GGA-PBEsol gives the point defect Pt_Ni in NiCo2S4 (I41/amd, tetragonal) (1 out of 4) a substitution energy E_sub of 0.7 eV.

PBE+D3(BJ) predicts that a sheet of Hg2PBr (R3m) (3 layers) has a DOS near E_F (about ±0.2 eV) of 0.118 states/eV per atom.

rev-vdW-DF2 gives a sheet of ScGe2SbSe5 (P3m1) (2 layers) (remark: doubtful) an E_vac − E_F of 6.4 eV.

MACE-MPA-0 (machine-learned potential) predicts that the point defect Cu_Ni (site 1 of 2) in CoNi3Si8 (P4/mmm, tetragonal) (1 out of 12) has a substitution energy E_sub of 2.0 eV.